compound; symmetry; case; theory; result
MnAl₂Si; P6₃/mmc, no. 194; -; DFT-r2SCAN; V/N 13.7 Å^3/atom
In₂AlN₃; Imm2, no. 44; neutral v_N; r2SCAN+rVV10; total magnetic moment change ΔM upon vacancy formation 0.00 μB